1. step in which adsorbed (CH<sub>3</sub>)<sub>3</sub>CNH and adsorbed O react to give adsorbed (CH<sub>3</sub>)<sub>3</sub>CN and adsorbed OH on Mo(110): harmonic transition-state theory on RPBE//rev-vdW-DF2 log10 of the forward rate constant in s⁻¹ at 200 °C, per site at unit coverages 3.2, log10 of the forward rate constant in s⁻¹ at 300 °C, per site at unit coverages 5.0, log10 of the forward rate constant in s⁻¹ at 400 °C, per site at unit coverages 6.2, log₁₀(k_−1/s⁻¹), reverse step, per site with θ = 1 for each reacting adsorbate, T = 300 °C 5.0
2. step in which adsorbed CCHCH<sub>2</sub>CC and adsorbed O react to give adsorbed CCHCHCC and adsorbed OH on Ru(0001): harmonic transition-state theory on rev-vdW-DF2 (remark: this method missed its lab check on barriers) log10 of the forward rate constant in s⁻¹ at 200 °C, per site at unit coverages -2.5, log10 of the forward rate constant in s⁻¹ at 300 °C, per site at unit coverages 0.2, log10 of the forward rate constant in s⁻¹ at 400 °C, per site at unit coverages 2.1, log₁₀(k_−1/s⁻¹), reverse step, per site with θ = 1 for each reacting adsorbate, T = 300 °C 4.3
3. the reaction BHF* → BF* + H* on Rh(211): harmonic transition-state theory on RPBE//rev-vdW-DF2 (remark: the saddle is mainly another motion than the bond's breaking) log10 of the forward rate constant in s⁻¹ at 200 °C 12.7, log10 of the forward rate constant in s⁻¹ at 300 °C 12.7, log10 of the forward rate constant in s⁻¹ at 400 °C 12.7, log₁₀(k_−1/s⁻¹), reverse step, per site with θ = 1 for each reacting adsorbate, T = 300 °C 1.6
4. fragmentation of an adsorbed star-shaped C4 cluster into adsorbed CCC and a carbon adatom on aluminum-terminated Al<sub>3</sub>Ta(110), star-C4: three bare carbon atoms around a fourth: harmonic transition-state theory on r²SCAN+rVV10//rev-vdW-DF2 (remark: the same calculation in rev-vdW-DF2 missed its lab check on barriers) log10 of the forward rate constant in s⁻¹ at 200 °C 1.1, log10 of the forward rate constant in s⁻¹ at 300 °C 3.2, log10 of the forward rate constant in s⁻¹ at 400 °C 4.7, log₁₀(k_−1/s⁻¹), reverse step, per site with θ = 1 for each reacting adsorbate, T = 300 °C -1.7